Computed values

Task: estimate the HSE06 hybrid DFT result for La2SnF8 (R-3m).
Answer: computed band gap 4.9 eV

Task: estimate the the study of adsorption in BEEF-vdW (on RPBE's structures) result for the (201) facet of MgAg<sub>6</sub>In (P4/mmm).
Answer: spread of the adsorption energy of H over BEEF-vdW's ensemble 0.07 eV, spread of the adsorption energy of Cl over BEEF-vdW's ensemble 0.18 eV and spread of the adsorption energy of H less that of Cl over BEEF-vdW's ensemble 0.18 eV

Task: estimate the r2SCAN meta-GGA result for LiCoV<sub>4</sub>O<sub>8</sub> (R3m).
Answer: computed band gap 0.0 eV

Task: estimate the HSE06 hybrid DFT result for SrMn3InAl7Te16 (P1).
Answer: volume 34 Å³ per atom